Simulation summary

Calculations on a surface O atom (bonded to H and 2 Hf; donating an H bond to O; 0.7 Å below the surface's top heavy atom; one of 4 alike) of hydroxyl-covered monoclinic HfO$_2$(001) with a bridging OH density of 7.6 × 10¹⁴ cm⁻² with r2SCAN+rVV10 yield a d(O–H) of 0.98 Å, a distance from O to its nearest bonded Hf neighbour of 2.15 Å, a longest O–Hf bond of 2.18 Å and a d(H···O) of the donated H-bond of 1.97 Å.
With r2SCAN+rVV10, we obtain for a surface O atom (bonded to H and Si; donating an H bond to S; 1.3 Å below the adsorbate-free surface's top heavy atom) beside reacted EtSH (split into C2H5S (on Si) and H (on O)) on dehydrated amorphous SiO$_2$ with strained, exposed Si sites and 1.4 free OH/nm² (coverage 0.69 × 10¹⁴ cm⁻²) (remark: one small patch, and a learned potential made the glass; the surface is metastable, as it has a lower form; other products may be lower) a d(O–H) of 0.98 Å, a d(O–Si) of 1.60 Å and a d(H···S) of the donated H-bond of 2.11 Å.
With r2SCAN+rVV10, we obtain for a surface O atom (bonded to H and Al, and to Si of the adsorbate; 0.2 Å below the adsorbate-free surface's top heavy atom) beside intact adsorbed SiF2 on non-crystalline Al$_2$O$_3$ carrying 7.2 OH per nm² of surface (coverage 0.90 × 10¹⁴ cm⁻²) (remark: one small patch, and a learned potential made the glass; the surface is metastable, as it has a lower form; a bond of the surface opens) a d(O–H) of 0.96 Å, a d(O–Al) of 1.85 Å and a surface–adsorbate O–Si bond length of 1.85 Å.